Calculated properties

compound; symmetry; functional; result; measured
GeSi2; R-3m; HSE06; calculated least direct gap 1.57 eV; -
Bi2FeCrO6; P21; r2SCAN+U, at 0 K, by one route; spontaneous polarisation 56.9 μC/cm²; Bi2FeCrO6 (phase not stated): spontaneous polarisation = 60 μC/cm² (film, along [001], 77 K)